First-principles data

According to HSE06, B on Al's site next to S on N's site in wurtzite AlN in P63mc (charge 0, spin 1/2, about Cs symmetry, nucleus: Al with 4 N at 1.87 to 1.93 Å, 3.09 Å from the atom with the most spin, mean of 2 alike) (remark: this charge is never the stable one; the isotropic part lacks core polarization) has a principal ²⁷Al hyperfine value (smallest in size) of 14.8 MHz, a principal ²⁷Al hyperfine value (middle in size) of 15.3 MHz and a principal ²⁷Al hyperfine value (largest in size) of 18.8 MHz.

At the HSE06 level, Mg on Al's site next to Mg on Al's site in alpha-Al2O3 in R-3c (charge -1, spin 1/2, about C1 symmetry, nucleus: Al with 6 O at 1.83 to 2.01 Å, 1.83 Å from the atom with the most spin) (remark: the isotropic part lacks core polarization) shows a principal ²⁷Al hyperfine value (smallest in size) of -22.6 MHz, a principal ²⁷Al hyperfine value (middle in size) of -25.6 MHz and a principal ²⁷Al hyperfine value (largest in size) of -26.4 MHz.